We ran HSE06+D3 on trigonal Bi2STeCl2 (P3m1) (uniaxial strain ε = +2% along [0001]) and found that its theoretical energy gap is 1.64 eV.